GGA-PBEsol run on Lu8O11 (space group Cc) finished: G = 64 GPa, E-modulus = 168 GPa
r2SCAN meta-GGA run on InO (space group I4/mmm) finished: formation enthalpy = -1.55 eV atom⁻¹
r2SCAN meta-GGA run on Li2MgHf2N4 (space group Pm), neutral N vacancy, N-rich finished: defect formation energy = 4.42 eV
r2SCAN meta-GGA run on Fe3Al3Si2 (space group P-1) finished: formation enthalpy = -0.22 eV atom⁻¹